| Compound | Space group | Case | Theory | Holes' deformation potential [eV] |
|---|---|---|---|---|
| Ag₂ZnGeTe₄ | I4̄ | temperature: 900, bands: hse06, carriers: holes, doping: 19 | strained cells' levels (r2SCAN, without spin-orbit coupling) | 2.9 |
| 3R-CuRhO₂ | - | temperature: 600, bands: hse06, carriers: holes, doping: 19 | strained cells' levels (r2SCAN, without spin-orbit coupling) | 3.2 |
| ordered Sn₀.₂₅Ge₀.₅Si₀.₂₅ | I4̄2d | - | strained cells' levels (r2SCAN, without spin-orbit coupling) | 2.4 |
| PbBiTe₄ | P3̄m1 | temperature: 600, bands: hse06, carriers: holes, doping: 19 | strained cells' levels (r2SCAN, without spin-orbit coupling) | 3.9 |
| Ag2ZnGeS4 | P-42m | temperature: 900, bands: hse06, carriers: holes, doping: 19 | strained cells' levels (r2SCAN, without spin-orbit coupling) | 2.5 |
| Lu₃YC₃ | R3c | temperature: 600, bands: hse06, carriers: holes, doping: 19 | strained cells' levels (r2SCAN, without spin-orbit coupling) | 1.1 |
| CdGe₇Te₈ | R3m | temperature: 600, bands: hse06, carriers: holes, doping: 19 | strained cells' levels (r2SCAN, without spin-orbit coupling) | 3.4 |
| TlCu₂TaTe₄ | C2 | temperature: 600, bands: hse06, carriers: holes, doping: 19 | strained cells' levels (r2SCAN, without spin-orbit coupling) | 1.3 |
| SnS (stannous sulfide) | P2₁3 | temperature: 300, bands: hse06, carriers: holes, doping: 19 | strained cells' levels (r2SCAN, without spin-orbit coupling) | 1.7 |
| BaCu₂SnSe₄ (barium copper tin selenide) | Ama2 | - | strained cells' levels (r2SCAN, without spin-orbit coupling) | 1.4 |
| Ba₃Al₂Sb₄ | C2/c | temperature: 900, bands: hse06, carriers: holes, doping: 19 | strained cells' levels (r2SCAN, without spin-orbit coupling) | 2.0 |
| Ag2CdGeTe4 | Pc | - | strained cells' levels (r2SCAN, without spin-orbit coupling) | 2.8 |